First-principles data

Within HSE06 on r2SCAN geometries, an O atom (neighbours Ga at 1.88 Å (which has 4 O), Ga at 1.93 Å (4 O), In at 2.12 Å (6 O); 2.1 Å from the defect) at an O vacancy (charge +2; the missing O was bonded to 3 In and 1 Ga; nearest metals Ga at 2.3 Å, In at 2.3 Å, In at 2.4 Å, In at 2.7 Å and Ga at 2.9 Å) in amorphous In-Ga oxide (In:Ga = 1:2) (remark: such values missed their lab check; a learned potential made the glass) is found to have a ¹⁷O C_Q of 4.13 MHz and a quadrupolar asymmetry parameter ηQ of 0.35.